1. Cd1 H2 O2, isolated sheet, biaxially strained in plane by -1%: DFT (PBEsol) IP 4.26 eV